β-Si3N4(0001) with NH2 and NH coverages of 6.0 and 6.0 nm⁻², band of the C-C stretch of CH2 bonded to two C (mixed with the bend of CH bonded to two C and Ru; C-C stretch of CH bonded to two C and Ru; one mode per cell) at the reacting site after the step Ru(chd)(CO)3 → Ru(chd)(CO)2* + CO (chd = 1,3-cyclohexadiene), 1.5 nm² cell by DFT (PBEsol) (remark: such values missed their lab check in r2SCAN+rVV10; the product may have lower forms) -> ω_harm 874 cm^-1